DFT results

Sc<sub>2</sub>Co<sub>3</sub>Si<sub>5</sub> (No. 15) by r²SCAN => nearest neighbours (Co–Si) 2.20 Å, nearest neighbours (Sc–Si) 2.78 Å
MgPdIn<sub>5</sub> (No. 123) by r²SCAN => states at the Fermi level per eV per atom of its element (Pd 4d) 0.19, states at the Fermi level per eV per atom of its element (In 5s) 0.14, states at the Fermi level per eV per atom of its element (In 5p) 0.30
C<sub>15</sub>H<sub>10</sub>CsNO<sub>5</sub> (No. 4) by r2SCAN+rVV10 => bulk over shear modulus 3.38, longitudinal sound speed 3.48 km/s, transverse sound speed 1.61 km/s, mean sound speed 1.81 km/s, Debye temperature 247 K, minimum lattice thermal conductivity 0.78 W/(m K)
AgGa (R-3m) by r²SCAN => permittivity at 633 nm (ε1) -27, permittivity at 633 nm (ε2) 21
HfCoCuAl (P-3m1) by r²SCAN => mean Bader charge (Hf) 1.56 e, mean Bader charge (Co) -1.62 e, mean Bader charge (Cu) -1.39 e, mean Bader charge (Al) 1.44 e
Tl3NdAc2Te6 (C2/m) by HSE (remark: 4f levels left out) => computed least direct gap 2.17 eV, computed band gap with spin-orbit coupling 1.34 eV, computed least direct gap with spin-orbit coupling 1.94 eV
Sc<sub>3</sub>RuPt<sub>2</sub> (No. 123), Mössbauer hyperfine parameters of 99Ru by r²SCAN => isomer shift against Ru metal (Ru) -0.17 mm/s, quadrupole coupling (Ru) 0.22 mm/s, field gradient Vzz (Ru) 2.85 ×10²¹ V/m², field gradient's asymmetry (Ru) 0.00
Ru<sub>6</sub>Al<sub>5</sub>Si (No. 65) by r²SCAN => field gradient Vzz (Si) -0.24 ×10²¹ V/m², field gradient's asymmetry (Si) 0.70
Zr<sub>2</sub>Nb<sub>2</sub>Rh (No. 139) by r²SCAN => reflectance (450 nm) 58 %, reflectance (550 nm) 59 %, reflectance (633 nm) 63 %, reflectance (650 nm) 63 %
Sr(AsF6)2 (I-42d) by r²SCAN => field gradient Vzz (Sr) -1.73 ×10²¹ V/m², field gradient's asymmetry (Sr) 0.00, quadrupole coupling size (Sr) 12.7 MHz, highest NQR line (Sr) 2.12 MHz, field gradient Vzz (As) 5.97 ×10²¹ V/m², field gradient's asymmetry (As) 0.09
YMo<sub>2</sub>SbO<sub>9</sub> (No. 15) by r²SCAN => hole mass (at 17° from a) 7.2 m_e, hole mass (at 17° from the normal to the ab plane) 19 m_e
TiRh<sub>4</sub>Al<sub>5</sub> (No. 123) by r²SCAN => states at the Fermi level 0.25 per eV per atom